DFT results

ZrZnIn (Cmmm) by r2SCAN meta-GGA => volume-specific absorption cross-section σ_abs/V of a small sphere in H₂O (400–700 nm) 14 μm²/μm³, volume-specific absorption cross-section σ_abs/V of a small sphere in H₂O (700–1350 nm) 6.2 μm²/μm³
Hf₂Ru₃Sc (P-3m1) by r2SCAN meta-GGA => volume-specific absorption cross-section σ_abs/V of a small sphere in H₂O (400–700 nm) 12 μm²/μm³, volume-specific absorption cross-section σ_abs/V of a small sphere in H₂O (700–1350 nm) 6.0 μm²/μm³
AgCaRhY (P4mm) by r2SCAN meta-GGA => volume-specific absorption cross-section σ_abs/V of a small sphere in H₂O (400–700 nm) 31 μm²/μm³, volume-specific absorption cross-section σ_abs/V of a small sphere in H₂O (700–1350 nm) 6.4 μm²/μm³
As₂CaNi₂ (P-3m1) by r2SCAN meta-GGA => volume-specific absorption cross-section σ_abs/V of a small sphere in H₂O (400–700 nm) 33 μm²/μm³, volume-specific absorption cross-section σ_abs/V of a small sphere in H₂O (700–1350 nm) 8.0 μm²/μm³
B19 MoRh by r2SCAN meta-GGA => volume-specific absorption cross-section σ_abs/V of a small sphere in H₂O (400–700 nm) 6.8 μm²/μm³, volume-specific absorption cross-section σ_abs/V of a small sphere in H₂O (700–1350 nm) 3.9 μm²/μm³
ordered ZrTe₀.₅Se₀.₅ (P4mm) by r2SCAN meta-GGA => volume-specific absorption cross-section σ_abs/V of a small sphere in H₂O (400–700 nm) 18 μm²/μm³, volume-specific absorption cross-section σ_abs/V of a small sphere in H₂O (700–1350 nm) 5.8 μm²/μm³
Y2Rh4Ga3Al (P-4m2) by r2SCAN meta-GGA => volume-specific absorption cross-section σ_abs/V of a small sphere in H₂O (400–700 nm) 19 μm²/μm³, volume-specific absorption cross-section σ_abs/V of a small sphere in H₂O (700–1350 nm) 5.1 μm²/μm³
In₂LaZn (Cmcm) by r2SCAN meta-GGA => volume-specific absorption cross-section σ_abs/V of a small sphere in H₂O (400–700 nm) 12 μm²/μm³, volume-specific absorption cross-section σ_abs/V of a small sphere in H₂O (700–1350 nm) 3.9 μm²/μm³
ScPtGe (P63mc) by r2SCAN meta-GGA => volume-specific absorption cross-section σ_abs/V of a small sphere in H₂O (400–700 nm) 12 μm²/μm³, volume-specific absorption cross-section σ_abs/V of a small sphere in H₂O (700–1350 nm) 9.9 μm²/μm³
MAB phase AlB₂Mn₂ by r2SCAN meta-GGA => volume-specific absorption cross-section σ_abs/V of a small sphere in H₂O (400–700 nm) 16 μm²/μm³, volume-specific absorption cross-section σ_abs/V of a small sphere in H₂O (700–1350 nm) 7.1 μm²/μm³
Ca2AgZn2 (C2/c) by r2SCAN meta-GGA => volume-specific absorption cross-section σ_abs/V of a small sphere in H₂O (400–700 nm) 31 μm²/μm³, volume-specific absorption cross-section σ_abs/V of a small sphere in H₂O (700–1350 nm) 3.7 μm²/μm³
YCoIrSi2 (I-4m2) by r2SCAN meta-GGA => volume-specific absorption cross-section σ_abs/V of a small sphere in H₂O (400–700 nm) 18 μm²/μm³, volume-specific absorption cross-section σ_abs/V of a small sphere in H₂O (700–1350 nm) 5.7 μm²/μm³
BaCu4Ga2 (I4/mcm) by r2SCAN meta-GGA => volume-specific absorption cross-section σ_abs/V of a small sphere in H₂O (400–700 nm) 23 μm²/μm³, volume-specific absorption cross-section σ_abs/V of a small sphere in H₂O (700–1350 nm) 5.8 μm²/μm³
BaCo2Ga6Al3 (P6/mmm) by r2SCAN meta-GGA => volume-specific absorption cross-section σ_abs/V of a small sphere in H₂O (400–700 nm) 9.5 μm²/μm³, volume-specific absorption cross-section σ_abs/V of a small sphere in H₂O (700–1350 nm) 2.2 μm²/μm³
AuInY₂ (Amm2) by r2SCAN meta-GGA => volume-specific absorption cross-section σ_abs/V of a small sphere in H₂O (400–700 nm) 27 μm²/μm³, volume-specific absorption cross-section σ_abs/V of a small sphere in H₂O (700–1350 nm) 6.0 μm²/μm³
Ag₃O (P-31m) by r2SCAN meta-GGA => volume-specific absorption cross-section σ_abs/V of a small sphere in H₂O (400–700 nm) 15 μm²/μm³, volume-specific absorption cross-section σ_abs/V of a small sphere in H₂O (700–1350 nm) 4.5 μm²/μm³